First-principles data

CaPdPtIn<sub>5</sub> [Imm2] by r²SCAN -> ħω_p (intraband, unscreened) 4.82 eV, minimum unscreened ħω_p over polarizations 4.50 eV, lowest plasmon frequency 12.17 eV, localized surface plasmon resonance quality factor −ε<sub>1</sub>/ε<sub>2</sub> at 633 nm 0.57, solar absorptivity of the opaque material 34 %, luminous transmittance T<sub>lum</sub> for a 10 nm thin film 22 %
Ba<sub>2</sub>AgIrO<sub>6</sub> [Fm-3m] by r²SCAN -> ħω_p (intraband, unscreened) 2.85 eV, lowest plasmon frequency 3.30 eV, extent of the optically clear region above the plasmon energy 0.00 eV, solar absorptivity of the opaque material 68 %, luminous transmittance T<sub>lum</sub> for a 10 nm thin film 60 %, avg. Im ε<sub>inter</sub> for λ from 800 to 2500 nm 4.9
Y<sub>2</sub>ZrInC [P4/mmm] by r²SCAN -> ħω_p (intraband, unscreened) 3.00 eV, minimum unscreened ħω_p over polarizations 2.89 eV, lowest plasmon frequency 0.67 eV, onset of interband transitions 0.68 eV, extent of the optically clear region above the plasmon energy 0.01 eV, solar absorptivity of the opaque material 52 %
LaAgGa5 [P4/mmm] by r²SCAN -> ħω_p (intraband, unscreened) 5.71 eV, minimum unscreened ħω_p over polarizations 4.66 eV, lowest plasmon frequency 13.44 eV, localized surface plasmon resonance quality factor −ε<sub>1</sub>/ε<sub>2</sub> at 633 nm 0.64, solar absorptivity of the opaque material 27 %, luminous transmittance T<sub>lum</sub> for a 10 nm thin film 17 %